At the HSE06 hybrid DFT level, a neutral vacancy on the W sublattice (VW) (site 1 of 2) in Cr₂TiW₂N₅ [P3m1] (40 atoms/cell) shows a density of states within about 0.4 eV of the Fermi level of 0.196 states/eV per atom, a spin polarisation near the Fermi level of -20.76 %, a net spin moment of the cell of 23.95 μB and a largest spin moment on one atom of 2.541 μB.
According to HSE06 hybrid DFT, a WNi₂(110) slab [Immm] (8.5-Å-thick slab) has a density of states within about 0.2 eV of the Fermi level of 0.413 states/eV per atom.